Simulation summary

formula	space group	method	magnetization M [μ_B/atom]
Ni9Al2Ge	P4/mmm, no. 123	GGA-PBE	0.00